Q: What does r2SCAN+rVV10 give for a freestanding (100)-oriented ZrO2 thin film 7 cation layers thick, cut from the ferroelectric orthorhombic Pca2_1 phase (bulk P ∥ c, clean slab) (remark: not checked against measurements; the k-mesh can miss a band edge)?
A: The electron affinity E_vac − EC (bulk EC, avg. of both faces) is 3.42 eV.

Task: estimate the r2SCAN+rVV10 result for a freestanding HfO2 membrane with (001) faces and 6 cation layers, derived from the antipolar orthorhombic Pbca polymorph (planes indexed in a 10.0 × 5.2 × 5.0 Å lattice, strained by -1.5% along both in-plane axes, bare surfaces) (remark: not checked against measurements; the k-mesh can miss a band edge).
Answer: electron affinity E_vac − EC (bulk EC, avg. of both faces) 2.82 eV

Task: estimate the r2SCAN+rVV10 result for a freestanding (-101)-oriented monoclinic Hf0.5Zr0.5O2 (P21/c) thin film with a thickness of 8 cation layers (Hf/Zr alternating plane by plane, after adsorption of 3 NH3 per side per 35 Å² cell) (remark: not checked against measurements; some molecules are loosely bound and turn easily; sensitive to the arrangement of H; the k-mesh can miss a band edge).
Answer: electron affinity E_vac − EC (bulk EC, avg. of both faces) 0.60 eV